At the r2SCAN+rVV10 level, the band of the Si-H stretch of SiH2 bonded to two O (2 modes per cell) at the reacting site after the step O-SiH3* + H2O → O-SiH2(OH)* + H2 (earlier: SiH3(NiPr2) binds at O-H and loses NiPr2 as HNiPr2) on α-cristobalite SiO2(101) with 4.9 single silanols per nm² (1.6 nm² cell) (remark: such values missed their lab check in r2SCAN+rVV10; the product may have lower forms) shows a harmonic wavenumber of the band's lowest mode of 2241 cm-1 and a harmonic wavenumber of the band's highest mode of 2276 cm-1.